AFQMC on cohesion (against r2SCAN) gives B4 zinc oxide an auxiliary-field quantum Monte Carlo correction to the cohesive energy of 0.01 eV atom⁻¹. AFQMC on cohesion (against r2SCAN+rVV10) predicts that germanium monosulfide (Cmcm) has an auxiliary-field quantum Monte Carlo correction to the cohesive energy of -0.12 eV atom⁻¹. AFQMC on cohesion (against r2SCAN+rVV10) predicts that YInSe<sub>2</sub> (yttrium indium selenide) (R-3m) has an auxiliary-field quantum Monte Carlo correction to the cohesive energy of -0.01 eV atom⁻¹. AFQMC on cohesion (against r2SCAN) predicts that tetragonal cesium azide has an auxiliary-field quantum Monte Carlo correction to the cohesive energy of -0.02 eV atom⁻¹. AFQMC on cohesion (against r2SCAN) gives sodium aluminate (Fd-3m) an auxiliary-field quantum Monte Carlo correction to the cohesive energy of 0.02 eV atom⁻¹. AFQMC on cohesion (against r2SCAN) gives LiCa<sub>4</sub>B<sub>3</sub>N<sub>6</sub> (Im-3m) an auxiliary-field quantum Monte Carlo correction to the cohesive energy of -0.11 eV atom⁻¹. AFQMC on cohesion (against r2SCAN) predicts that ZnInPS (R3m) has an auxiliary-field quantum Monte Carlo correction to the cohesive energy of 0.08 eV atom⁻¹. AFQMC on cohesion (against r2SCAN) predicts that Rb<sub>3</sub>TlF<sub>6</sub> (rubidium thallium fluoride) (I4/mmm) has an auxiliary-field quantum Monte Carlo correction to the cohesive energy of -0.02 eV atom⁻¹. AFQMC on cohesion (against r2SCAN) gives rubidium sulfide (Pnma) an auxiliary-field quantum Monte Carlo correction to the cohesive energy of 0.03 eV atom⁻¹. AFQMC on cohesion (against r2SCAN+rVV10) gives zinc-blende cadmium sulfide (F-43m) an auxiliary-field quantum Monte Carlo correction to the cohesive energy of -0.12 eV atom⁻¹. AFQMC on cohesion (against r2SCAN) gives RbAlP (rubidium aluminum phosphide) (C2/m) an auxiliary-field quantum Monte Carlo correction to the cohesive energy of 0.05 eV atom⁻¹. AFQMC on cohesion (against r2SCAN) gives GeSi2O6 (C2/c) an auxiliary-field quantum Monte Carlo correction to the cohesive energy of 0.00 eV atom⁻¹. AFQMC on cohesion (against r2SCAN) gives Sr<sub>2</sub>BN<sub>2</sub>Br (R-3m) an auxiliary-field quantum Monte Carlo correction to the cohesive energy of -0.06 eV atom⁻¹. AFQMC on cohesion (against r2SCAN) gives KSCN (Pbcm) an auxiliary-field quantum Monte Carlo correction to the cohesive energy of 0.02 eV atom⁻¹. AFQMC on cohesion (against r2SCAN) gives Ba<sub>2</sub>Sr(AsO<sub>4</sub>)<sub>2</sub> (R-3m) an auxiliary-field quantum Monte Carlo correction to the cohesive energy of 0.01 eV atom⁻¹. AFQMC on cohesion (against r2SCAN+rVV10) gives KMgAs (potassium magnesium arsenide) (P4/nmm) an auxiliary-field quantum Monte Carlo correction to the cohesive energy of -0.19 eV atom⁻¹.